Computed values

- Si(100)-(2×1):H with one H on each dimer atom, etch step (*Si)2(*SiH)SiF + HF(g) + H2O(g) → (*Si)2SiF2 + *SiH2 + H2O(g) (HF breaking the Si-Si dimer bond, with H2O as the proton's relay), A = 1.18 nm² per surface cell: HSE06-D3(BJ)//r2SCAN+rVV10 (remark: r2SCAN+rVV10 missed its lab check on barriers) ΔE‡ relative to the adsorbed state 1.08 eV, saddle-point energy relative to the separated reactants 0.34 eV, reverse activation energy from the adsorbed products 1.92 eV